* Ta₂VFe₃ [R3̄m, rhombohedral], ferromagnetic alignment: LDA magnetic moment 0.2 μB/atom
* MnRu₂As [P4/mmm, tetragonal], uud spin arrangement: HISS magnetic moment 0.3 μB/atom
* MnFeCo₂Ni [Fmm2, orthorhombic]: vdW-DF2 magnetic moment 1.3 μB/atom
* Co₄InNi [P6̄m2, hexagonal]: r2SCAN+rVV10 magnetic moment 1.4 μB/atom
* HfMoSn2Se8 [C2/m], -2.25% biaxial strain in the (010) plane: HSE magnetic moment 0.2 μB/atom
* Cu₆CoNi [P6̄m2, hexagonal]: v2-sregTM magnetic moment 0.2 μB/atom
* MnFeSn [Pnma], -1.2% biaxial strain in the (001) plane: r²SCAN magnetic moment 1.9 μB/atom
* Co [R3̄m, rhombohedral]: r²SCAN magnetic moment 1.8 μB/atom [measured: Co (close-packed): saturation moment per atom = 1.7 μB]
* Ti2NiAl3 [R-3m], on the lattice of Hf2NiAl3: r²SCAN magnetic moment 0.4 μB/atom
* K2BaIrO4 [I-4m2], -2% biaxial strain in the (001) plane: AK13 magnetic moment 0.0 μB/atom
* B2 CoSi, under biaxial strain of -1.5% in the (001) plane: r2SCAN+SOC magnetic moment 0.4 μB/atom
* FeMoS₄Cl [P4/nmm, tetragonal]: HSE magnetic moment 0.0 μB/atom
* Ta4Co7Ag [R-3m]: GGA-PBEsol magnetic moment 0.1 μB/atom
* CaCrCoC2 [I-4m2], spins 120° spiral: LDA (remark: doubtful: the run may have ended in a false, metastable or unconverged electronic or spin state) magnetic moment 0.0 μB/atom
* Ti₃Cu₄ [I4/mmm, tetragonal]: BEEF-vdW magnetic moment 0.1 μB/atom
* Mn₂Pd₅Si [Pbam, orthorhombic]: GGA-PBEsol (remark: not the ground state) magnetic moment 1.2 μB/atom